Computed values

HSE06 hybrid DFT gives a C atom occupying an O lattice site (CO) in m-HfO₂ (charge +3, spin 1/2, on the O site with 3 Hf at a mean 2.08 Å, about C1 symmetry, nucleus: O with 4 Hf at 2.12 to 2.28 Å, 2.52 Å from the atom with the most spin) an isotropic ¹⁷O hyperfine coupling a of -13.1 MHz, an axial ¹⁷O hyperfine coupling b (A∥ = a + 2b) of -3.37 MHz, a quadrupole coupling eQVzz/h of ¹⁷O of -1.07 MHz, a field-gradient asymmetry η of 0.48, a net spin on the atom (in its Voronoi cell) of 0.025 electrons and a net s spin on the atom (in its PAW sphere) of 0.002 electrons.

B3LYP-D4/C-PCM gives GeF₃–H in an aqueous environment (starting structure, before any attack on the bond at the dash) a Ge-H distance (bond to the leaving group) of 1.510 Å.

r2SCAN-D4//ωB97X-D3(BJ) gives gaseous CoCl2(NHMe2)⁺ (quintet, cation of: dichloro(dimethylamine)cobalt) an electronic energy of the triplet relative to the quintet of 0.30 eV.

PBEsol ΔSCF on r2SCAN+rVV10 geometries gives a surface N atom (bonded to 3 Al, and to Al of the adsorbate; 1.8 Å below the adsorbate-free surface's top heavy atom) beside the adsorbed product of the step N-H* + AlBr3 → N-AlBr2* + HBr on AlN (10-10) face with all top aluminum sites singly occupied by NH₂ and all top nitrogen sites singly occupied by hydrogen (adsorbed at an areal density of 1.08/nm²) (remark: its lab check passed, but had no case like this; the product may have lower forms) a core-level N 1s binding energy (from the vacuum level of the adsorbate-free surface, calibrated to one measured line) of 400.85 eV and a core-level N 1s binding-energy shift (relative to the substrate's own line) of -0.09 eV.

B2GP-PLYP-D3(BJ)//ωB97X-D3(BJ) predicts that the RhCl₂ + Br⁻ channel of DEA to gaseous RhCl₂Br (remark: not checked against measurements; a ground state's spin is unsure) has a thermochemical threshold energy at 0 K of -1.35 eV.

r2SCAN meta-GGA gives a C atom occupying an O lattice site adjacent to H at an interstitial site (C_O–Hᵢ) in hafnium zirconium oxide (HfZrO₄) [Pc] (polar orthorhombic phase, Hf and Zr in alternate (001) planes, charge +1, at a 3-fold site of O, C1 symmetry, local vibrational mode: the 3rd highest of 4, a bend or wag of H across its bond to C) (remark: the structure may be metastable in r2SCAN) a share of the mode's kinetic energy (on the defect's H) of 0.51 and a share of the mode's kinetic energy (on the defect's C) of 0.43.

HSE06 on r2SCAN geometries gives an In atom (bonded to 6 O and 1 H; to 5 O without the defect; 2.39 Å from the defect) at an O vacancy holding one H (charge -1; as H on metal; the missing O was bonded to 2 In and 1 Zn; nearest metals In at 1.6 Å, In at 1.8 Å, Zn at 2.2 Å, Zn at 2.6 Å and In at 3.4 Å) in InGaZnO₄ (amorphous, low density, 5.24 g/cm³) (remark: such values missed their lab check, which had only other elements; a learned potential made the glass; metals trap two of the electrons, and in HSE06 such forms are almost never as stable as charge +1) a quadrupole coupling C_Q of ¹¹⁵In of -243 MHz.

RPBE//rev-vdW-DF2 gives ZrCp adsorbed on Si-terminated ZrSi2(021) (axes c < a < b) (remark: the same calculation in rev-vdW-DF2 missed its lab check) a formation energy (against Zr(s), CH4(g) and H2(g)) of 3.96 eV.

optB88-vdW//rev-vdW-DF2 predicts that the reaction HN(CH3)2* → CH3NHCH2* + H* on Co(0001) (remark: not checked against measurements) has a reaction energy (each species adsorbed separately) of 0.10 eV.

B3LYP-D4/C-PCM predicts that the fifth transition state in the aqueous cleavage of the Si-N bond of Si(NH2)3-NHSiH3 (a cluster model of silicon nitride) by OH⁻ with N(CH3)4⁺ (3 further explicit waters, etchant at 1 mol/L, its parts already together, associative path; at this point: Si-N breaks) has a Si-N distance (bond to the leaving group) of 2.699 Å and a magnitude of the imaginary frequency of 52 cm-1.

r2SCAN-D4//ωB97X-D3(BJ) predicts that the gas-phase dissociative ionization e⁻ + SiH3(OPh) → SiH3⁺ + OPh + 2 e⁻ (remark: not checked against measurements) has a thermochemical threshold energy at 0 K of 11.96 eV.

transition-state theory on rev-vdW-DF2//r2SCAN+rVV10 predicts that hydridodimethylaluminium adsorbed on methylated amorphous SiO2 (a model of SiOCH), with 2.8 Si-CH3 and 1.4 OH per nm² (1.45 nm² cell) (remark: not checked against measurements; one patch of a glass that a learned potential made; the slab may have a lower form) has a Arrhenius activation energy of molecular desorption (250 °C) of 0.89 eV, a log10 of the rate constant of molecular desorption in s⁻¹ (150 °C) of 7.0, a log10 of the rate constant of molecular desorption in s⁻¹ (250 °C) of 9.1, a log10 of the rate constant of molecular desorption in s⁻¹ (350 °C) of 10.5 and a log10 of the rate constant of molecular desorption in s⁻¹ (450 °C) of 11.4.

rev-vdW-DF2 gives an ordered monolayer of the alkene C14H25F3 (Si-H* + R-CH=CH2 → Si-CH2CH2R*, R = 12,12,12-trifluorododecyl) on H–Si(111) (one H on each surface Si) (areal density 3.91 nm⁻², 2-molecule supercell) (remark: not checked against measurements) a reaction energy per molecule (from the uncoated surface and the gas, negative if favourable) of -2.36 eV and a reaction energy per area (from the uncoated surface and the gas, negative if favourable) of -9.2 eV/nm².

PBE0-D3(BJ)//ωB97X-D3(BJ) gives the gas-phase ion-pair formation e⁻ + TaCl4(NMe2) → TaCl4⁺ + NMe2⁻ + e⁻ (remark: not checked against measurements) a thermochemical threshold energy at 0 K of 9.89 eV.

PW6B95-D3(BJ)//ωB97X-D3(BJ) predicts that the product complex in the IrCl₂ + SiH₃Cl abstraction channel of the gas-phase IrCl₃ + SiH₃ reaction (total spin 3/2) (remark: not checked against measurements; strong spin-orbit coupling is left out) has an enthalpy at 298 K relative to the separated reactants of -223.4 kJ/mol.

RPBE//rev-vdW-DF2 predicts that dissociation of adsorbed CH₂N into CH₂* and N* on Si-terminated t-MoSi₂(112) (tetragonal) (remark: not checked against measurements; the surface itself rearranges) has a reaction energy (each species adsorbed separately) of -0.47 eV.